First-principles data

| Crystal | Space group | Functional | ΔH_mix relative to Ta2Ru (I4/mmm) and Nb2Ru (I4/mmm) [meV atom⁻¹] |
|---|---|---|---|
| orthorhombic Ta3NbRu2 | Amm2, no. 38 | RPA@r2SCAN | -6.976 |